Computed values

r2SCAN meta-GGA predicts that EuAsO$_{2}$Cl (P2$_{1}$/m, No. 11) has an As 4p electron count per atom (filled states) of 1.7, an As 4p-band center vs. VBM (occupied states) of -6.94 eV, an O 2p electron count per atom (filled states) of 4.6, an O 2p-band center vs. VBM (occupied states) of -6.29 eV, a Cl 3p electron count per atom (filled states) of 5.4 and a Cl 3p-band center vs. VBM (occupied states) of -5.40 eV.
r2SCAN meta-GGA predicts that Ag$_{2}$BaGeAs (I4mm, No. 107) has a Ge 4p electron count per atom (filled states) of 3.4, an occupied Ge 4p band center relative to the Fermi level of -2.72 eV, an As 4s electron count per atom (filled states) of 1.8, an occupied As 4s band center relative to the Fermi level of -10.82 eV, an As 4p electron count per atom (filled states) of 4.2 and an occupied As 4p band center relative to the Fermi level of -2.86 eV.
r2SCAN meta-GGA gives PdYLa (P2$_{1}$/c, No. 14) a La 5d electron count per atom (filled states) of 2.2, an occupied La 5d band center relative to the Fermi level of -1.53 eV, a La 4f electron count per atom (filled states) of 0.1, an occupied La 4f band center relative to the Fermi level of -1.69 eV, an Y 4d electron count per atom (filled states) of 1.9 and an occupied Y 4d band center relative to the Fermi level of -1.44 eV.
r2SCAN meta-GGA predicts that Sr2Ag4Sn3Bi (P-4m2) has a Bi 6s electron count per atom (filled states) of 1.9, an occupied Bi 6s band center relative to the Fermi level of -11.08 eV, a Bi 6p electron count per atom (filled states) of 3.7 and an occupied Bi 6p band center relative to the Fermi level of -2.99 eV.
r2SCAN meta-GGA gives LaRu4Sb12 (Im-3) a Sb 5s electron count per atom (filled states) of 1.6, an occupied Sb 5s band center relative to the Fermi level of -9.05 eV, a Sb 5p electron count per atom (filled states) of 3.2 and an occupied Sb 5p band center relative to the Fermi level of -2.77 eV.
r2SCAN+rVV10 gives YbPbCs$_{2}$Cl$_{6}$ (Fm$\bar{3}$m, No. 225) an Yb 5d electron count per atom (filled states) of 1.1, an Yb 5d-band center vs. VBM (occupied states) of -6.06 eV, an Yb 4f electron count per atom (filled states) of 13.9, an Yb 4f-band center vs. VBM (occupied states) of -0.03 eV, a Cl 3p electron count per atom (filled states) of 5.5 and a Cl 3p-band center vs. VBM (occupied states) of -5.66 eV.
r2SCAN meta-GGA predicts that TaAc$_{2}$KO$_{6}$ (C2/m, No. 12) has a K 3p electron count per atom (filled states) of 5.9, a K 3p-band center vs. VBM (occupied states) of -12.35 eV, an Ac 6d electron count per atom (filled states) of 1.1, an Ac 6d-band center vs. VBM (occupied states) of -2.04 eV, an Ac 5f electron count per atom (filled states) of 0.4 and an Ac 5f-band center vs. VBM (occupied states) of -1.41 eV.
r2SCAN meta-GGA gives LuOsH5 (Cmcm) a H 1s electron count per atom (filled states) of 1.1 and a H 1s-band center vs. VBM (occupied states) of -5.00 eV.
r2SCAN meta-GGA gives ZrSc$_{3}$ (Imm2, No. 44) a Sc 3d electron count per atom (filled states) of 1.8, an occupied Sc 3d band center relative to the Fermi level of -0.90 eV, a Zr 4d electron count per atom (filled states) of 3.3 and an occupied Zr 4d band center relative to the Fermi level of -0.96 eV.
r2SCAN+rVV10 predicts that PuIBrCl (Imm2, No. 44) has a Pu 6d electron count per atom (filled states) of 1.8, a Pu 5f electron count per atom (filled states) of 5.3, a Pu 5f-band center vs. VBM (occupied states) of -0.66 eV, an I 5p electron count per atom (filled states) of 5.1, an I 5p-band center vs. VBM (occupied states) of -2.01 eV and a Br 4p electron count per atom (filled states) of 5.2.
r2SCAN meta-GGA predicts that AuPdBa$_{2}$ (P2$_{1}$/m, No. 11) has a Ba 5p electron count per atom (filled states) of 6.0, an occupied Ba 5p band center relative to the Fermi level of -14.23 eV, a Pd 4d electron count per atom (filled states) of 9.7, an occupied Pd 4d band center relative to the Fermi level of -2.56 eV, an Au 5d electron count per atom (filled states) of 9.8 and an occupied Au 5d band center relative to the Fermi level of -4.76 eV.
r2SCAN+rVV10 gives Ba2RhInN (P4/mmm) a Ba 5p electron count per atom (filled states) of 5.9, an occupied Ba 5p band center relative to the Fermi level of -13.55 eV, a Rh 4d electron count per atom (filled states) of 8.0, an occupied Rh 4d band center relative to the Fermi level of -2.53 eV, an In 5s electron count per atom (filled states) of 1.7 and an occupied In 5s band center relative to the Fermi level of -5.18 eV.